{"compound": "BiAl2Sb", "space_group": "Pmc21", "method": "r²SCAN", "shear elastic modulus [GPa]": 29, "Young's modulus E [GPa]": 72}
{"compound": "VTiGaBi2O9", "space_group": "Cm", "system": "element: V", "method": "r²SCAN", "average V 2p3/2 screening shift [eV]": 1.32}
{"compound": "PtTi2BN", "space_group": "R-3m", "system": "(0001) surface plane", "method": "r²SCAN", "E_surf [J/m^2]": 1.2}
{"compound": "MoPt", "space_group": "P4/nmm", "system": "no spin", "method": "r²SCAN", "atomic volume [Å^3/atom]": 15}